{"compound": "MgCd4ZnSe6", "space_group": "Cm, #8", "method": "DFT-r2SCAN", "lattice constant a [Å]": 15.74, "lattice constant b [Å]": 4.254, "lattice constant c [Å]": 10.18}
{"compound": "ordered Hf0.5Ti0.5Se2", "space_group": "P-3m1, #164", "system": "Br at the Se position (Br_Se) (next to 3 Ti), 1-in-16 replacement", "method": "r2SCAN+D3(BJ)", "lattice constant a [Å]": 3.657, "lattice constant c [Å]": 12.26, "mean distance from the doped site to its 3 nearest neighbours [Å]": 2.705, "change in volume per atom [%]": 0.715}
{"compound": "SiC7", "space_group": "P-42m, #111", "system": "B at the C position (B_C) (site 1 of 3), +0.8% (001) epitaxial strain, dopant fraction 1/28", "method": "DFT-PBE", "lattice constant a [Å]": 3.842, "lattice constant c [Å]": 3.808, "mean distance from the doped site to its 4 nearest neighbours [Å]": 1.715, "change in volume per atom [%]": 0.303}
{"compound": "Pb3ZrTi2O9", "space_group": "P4mm", "system": "Bi substituting for Pb (site 1 of 3), 1 in 6", "method": "DFT-PBEsol", "lattice constant a [Å]": 3.970, "lattice constant c [Å]": 12.48, "mean distance from the doped site to its 4 nearest neighbours [Å]": 2.329, "change in volume per atom [%]": -0.049}
{"compound": "AlBN2", "space_group": "Pm, #6", "system": "S at the N position (S_N) (4-fold site), 1-in-16 replacement", "method": "DFT-r2SCAN", "lattice constant a [Å]": 3.202, "lattice constant b [Å]": 2.825, "lattice constant c [Å]": 4.740, "mean distance from the doped site to its 2 nearest neighbours [Å]": 1.962, "change in volume per atom [%]": 5.847}
{"compound": "Zr4MoC5", "space_group": "R-3m, #166", "method": "DFT-PBE", "lattice constant a [Å]": 3.278, "lattice constant c [Å]": 40.14}
{"compound": "ordered WS0.5Se1.5", "space_group": "P-6m2, #187", "method": "r2SCAN+D3(BJ)", "lattice constant a [Å]": 3.264, "lattice constant c [Å]": 25.82}
{"compound": "IrPt", "space_group": "Pmmn", "system": "Co substituting for Pt, 1 in 16", "method": "DFT-PBEsol", "lattice constant a [Å]": 2.738, "lattice constant b [Å]": 3.850, "lattice constant c [Å]": 5.470, "mean distance from the doped site to its 12 nearest neighbours [Å]": 2.704, "change in volume per atom [%]": -0.845}
{"compound": "rocksalt tantalum(IV) carbide", "method": "DFT-r2SCAN", "lattice constant a [Å]": 4.462, "density [g/cm³]": 14.43, "mean distance to the nearest neighbour [Å]": 2.231, "mean distance from Ta to its 6 nearest neighbours [Å]": 2.231, "observed": "a = 4.45 Å, density 14.5 g/cm³ (fcc)"}
{"compound": "PrCoMnSi2", "space_group": "I-4m2, #119", "method": "DFT-PBEsol", "lattice constant a [Å]": 3.956, "lattice constant c [Å]": 9.443, "density [g/cm³]": 6.987, "mean distance to the nearest neighbour [Å]": 2.429, "shortest distance between two atoms [Å]": 2.270}
{"compound": "Sc2AlN3", "space_group": "I4/mmm, #139", "method": "DFT (LDA)", "lattice constant a [Å]": 3.074, "lattice constant c [Å]": 12.88, "density [g/cm³]": 4.338, "mean distance to the nearest neighbour [Å]": 2.080, "mean distance from Al to its 6 nearest neighbours [Å]": 2.135}
{"compound": "ordered Mg0.5Cd0.5SnO3", "space_group": "R3, #146", "system": "In at the Sn position (In_Sn) (site 2 of 2), 25% In substitution", "method": "DFT-PBEsol", "lattice constant a [Å]": 5.412, "lattice constant c [Å]": 14.41, "mean distance from the doped site to its 6 nearest neighbours [Å]": 2.182, "change in volume per atom [%]": 0.461}